First-principles data

According to PET-OMat-S+D3(BJ) (machine-learned potential), SnBiSe3 (R-3) has an elastic constant C44 of 9.97 GPa and a Poisson's ratio (Hill average) of 0.282.